First-principles data

1. Zr on Si's site near the interface of orthorhombic Hf0.5Zr0.5O2(100) on amorphous SiO2, 1.1 Å into the amorphous SiO2 from interface 1, at a site bonded to 4 O: HSE (remark: one site in one model; shallow levels aren't counted) stable charge state with the Fermi level at the VBM of orthorhombic Hf0.5Zr0.5O2 2 e, favoured charge state with the Fermi level at the conduction band edge of orthorhombic Hf0.5Zr0.5O2 0.00 e